Simulation summary

Crystal  Symmetry  Theory  Result
Ho2CCl2  #166  HSE06+D3  density 6.69 g/cm³; energy above competing phases -27 meV/atom
La2Rh5Cu5  #65  r2SCAN  density 9.46 g/cm³; cohesive energy 4.83 eV/atom; states at Fermi level 1.069 per eV per atom
Y3Zr2N4  P-3m1  rev-vdW-DF2  density 6.18 g/cm³; energy above competing phases 39 meV/atom; states at Fermi level 0.50 per eV per atom
TmCoO3  Pnma  r²SCAN+rVV10  density 9.34 g/cm³; energy above competing phases -33 meV/atom
ScIn2Cl5  C2/c  r²SCAN+rVV10  density 3.53 g/cm³; energy above competing phases 1 meV/atom; cohesive energy 3.75 eV/atom
MgFeGeO4  #62  r²SCAN+U  density 4.56 g/cm³; energy above competing phases 27 meV/atom
MgNiGe2O6  C2/c  r²SCAN+U  density 4.98 g/cm³; energy above competing phases 13 meV/atom
CdSnAsP  I212121  r2SCAN  density 5.20 g/cm³; energy above competing phases 4 meV/atom; cohesive energy 2.83 eV/atom